Calculated properties

Formula  Space group  Case  Method  Surface energy per unit area [J/m²]
rhombohedral GaAlSb2  R3m, #160  (11-20) facet  r²SCAN+rVV10  0.73
Fe2Ni5  C2/c  (201) surface  r2SCAN  2.11
cubic Y12Ni6In  Im-3, #204  (211) facet  r2SCAN  1.21
Li2CeN2  P-3m1  (10-12) surface  r2SCAN  0.93